Computed values

intermetallic Hf2TiRh3 (space group P4/mmm, no. 123) was studied in r2SCAN+SOC, where its density of states within about 0.2 eV of the Fermi level equals 0.908 states/eV per atom.
Within PBEsol, a substitutional nickel impurity at the cobalt site (Ni_Co) (14-fold site) in intermetallic Hf2ZrCo3 (space group P4/mmm, no. 123) (1 out of 12) is found to have a density of states within about 0.4 eV of the Fermi level of 0.947 states/eV per atom, a spin polarisation near the Fermi level of -3.21 %, a net spin moment of the cell of 6.682 μB and a largest spin moment on one atom of 0.895 μB.